Calculated properties

crystal & case & method & remark & overall barrier (largest rise from any state to a later one, desorption included) [eV] \\
\hline
hydroxylated TiO2 (anatase) (001), 4.7 terminal OH/nm^2 & reaction O-H* + Zr(NMe2)4 → O-Zr(NMe2)3* + HNMe2 (first ligand exchange), 1.28 nm² surface cell & ωB97M-V//r2SCAN+rVV10 & r2SCAN+rVV10 missed its lab check on barriers; no saddle was found; other bonds change too & 0.98 \\